Cu3SbTe2Br2 (space group Pmma) was studied in HSE06+D3, where its E_f equals -0.1 eV atom⁻¹.
LiCa3Mg5P5S (space group P3m1) was studied in hybrid DFT (HSE06), where its E_f equals -1.2 eV atom⁻¹.
Within r2SCAN+rVV10, BiNb3SbTe5 (space group Fmm2) is found to have an E_f of -0.5 eV atom⁻¹.
Within r2SCAN+rVV10, Sn3TeSe2 (space group Pnma) is found to have an E_f of -0.4 eV atom⁻¹.
Cs2PbSnBi2 (space group P212121) was studied in DFT (r2SCAN), where its E_f equals -0.4 eV atom⁻¹.
Ga6W7(PO4)6Te14 (space group P3) was studied in HSE06+D3, where its E_f equals -1.4 eV atom⁻¹.
NaVN2 (space group I-42d) was studied in HSEsol, where its E_f equals -0.8 eV atom⁻¹.
AgIn5S8 (space group R-3m) (no spin) was studied in DFT (r2SCAN), where its E_f equals -0.7 eV atom⁻¹.
Within hybrid DFT (HSE06), scheelite-type HfGeO4 is found to have an E_f of -2.7 eV atom⁻¹.
WAlB (space group Cmcm) was studied in DFT (r2SCAN), where its E_f equals -0.3 eV atom⁻¹.
Y2Ti3O9 (space group Pnma) was studied in DFT (r2SCAN), where its E_f equals -3.5 eV atom⁻¹.
Pd12P2H5 (space group Pmm2) was studied in DFT (r2SCAN), where its E_f equals -0.3 eV atom⁻¹.
Within hybrid DFT (HSE06), K6NaGeVO8 (space group P21) is found to have an E_f of -1.9 eV atom⁻¹.
When Ba2TiO4 (P21/c) is measured, the formation enthalpy is -2243 kJ/mol (298 K). Ba2TiO4 (space group P21/c) was studied in DFT (r2SCAN), where its E_f equals -3.3 eV atom⁻¹.
MgTi2NbN4 (space group Cmmm) was studied in DFT (r2SCAN), where its E_f equals -1.6 eV atom⁻¹.
Experimentally, Al2TiO5 (Cmcm) has a formation enthalpy of -2625.5 kJ/mol (298 K). Al2TiO5 (space group C2/c) was studied in DFT (r2SCAN), where its E_f equals -3.3 eV atom⁻¹.